rev-vdW-DF2 predicts that TaSn2SSe5 (space group No. 156) (-1.5% (0001) biaxial strain) has a cell volume per atom of 24 Å3/atom.
PET-MAD-S 1.6 (machine-learned potential) predicts that AlB2N2As (space group P3m1) has a cell volume per atom of 10 Å3/atom.